Crystal; System; Functional; Remark; ¹⁷O QCC (C_Q) [MHz]
low-density a-InGaZnO4 model with ρ = 5.53 g·cm⁻³; O atom (bonded to 1 Ga and 3 Zn at 1.92 to 2.00 Å), defect-free, quenched sample 8; LAK on r2SCAN geometries; "such values missed their lab check; a learned potential made the glass"; -1.37
amorphous In-Zn oxide (In:Zn = 1:5); O atom (bonded to 2 In and 2 Zn at 1.96 to 2.18 Å), defect-free, quenched sample 1; r2SCAN with semicore states; "such values missed their lab check; a learned potential made the glass"; 1.61
amorphous In-Ga-Zn oxide (In:Ga:Zn = 2:1:3); "O atom (bonded to 2 In and 2 Zn; to 3 In and 2 Zn without the defect; 3.16 Å from the defect) at an O vacancy holding one H (charge -1; as H on metal; the missing O was bonded to 1 In and 2 Zn; nearest metals Zn at 1.9 Å, Zn at 2.2 Å, In at 2.4 Å, In at 2.8 Å and Zn at 3.1 Å)"; HSE06 on r2SCAN geometries; "such values missed their lab check; a learned potential made the glass; it may ionize in a larger cell; metals trap two of the electrons, and in HSE06 such forms are almost never as stable as charge +1; the sign means little, as η is near 1"; -1.98